Simulation summary

Calculations on H(ads) on Rh(111) with an existing CO coverage of 6.0 nm⁻² (A = 1.01 nm²) with rev-vdW-DF2 yield a shortest bond from adsorbate H to surface Rh of 1.85 Å.